{"formula": "elpasolite Cs2EuF6Na", "case": "Mössbauer hyperfine parameters of 151Eu", "xc": "r2SCAN", "Eu Mössbauer isomer shift with respect to EuF3 [mm/s]": 2.5}
{"formula": "La-Mg-Rh compound LaMg5Rh2", "sg": "Immm, orthorhombic", "xc": "r2SCAN", "N_5d(E_F) of La in states/(eV·La atom)": 0.78, "N_4f(E_F) of La in states/(eV·La atom)": 0.092, "N_4d(E_F) of Rh in states/(eV·Rh atom)": 0.33}
{"formula": "C4H14Br4N2Pd", "sg": "P21/c, monoclinic", "xc": "r2SCAN+rVV10", "Bader volume averaged over N sites [Å^3]": 12.6, "Bader volume averaged over H sites [Å^3]": 4.8, "Bader volume averaged over Pd sites [Å^3]": 17.8, "Bader volume averaged over C sites [Å^3]": 8.2, "Bader volume averaged over Br sites [Å^3]": 34.2}
{"formula": "Ca4ZnAl3", "sg": "Pmm2", "xc": "r2SCAN", "occupation n_3d per Zn atom": 10, "E_F-referenced center of mass of the occupied Zn 3d partial DOS [eV]": -7.17, "occupation n_3p per Al atom": 3.1, "E_F-referenced center of mass of the occupied Al 3p partial DOS [eV]": -1.64}
{"formula": "beta-ytterbium orthoborate", "xc": "r2SCAN", "electron DOS mass m_de [m0]": 16, "effective density of states at the conduction band edge at 300 K [per cm³]": 1.7e+21, "spacing of the two lowest conduction bands in the spin channel of the CBM [eV]": 0.00, "energy separation to the opposite-spin conduction band minimum [eV]": 4.82, "m_h [m0]": 3.8, "m*_DOS,h [m0]": 4.8}
{"formula": "CSi12Ti20", "sg": "P2/m, monoclinic", "xc": "r2SCAN", "average Bader charge of Ti [e]": 1.19, "average Bader charge of Si [e]": -1.82, "average Bader charge of C [e]": -1.99}
{"formula": "HoMoC2 (holmium molybdenum carbide)", "sg": "Pnma, orthorhombic", "xc": "r2SCAN", "unscreened intraband plasma energy [eV]": 3.31, "lowest unscreened intraband plasma energy over electric-field directions [eV]": 2.76, "energy of the lowest plasmon mode [eV]": 17.13, "α_s (opaque sample) [%]": 49, "fraction of daylight transmitted by a 10-nm-thick film [%]": 26, "hyperbolic bandwidth [eV]": 0.00}
{"formula": "Pd-Ag-Bi compound Pd12AgBi3", "sg": "P4/mmm, tetragonal", "xc": "r2SCAN", "interband ε_2 at 3 eV": 12, "interband ε_2 at 5 eV": 6.4}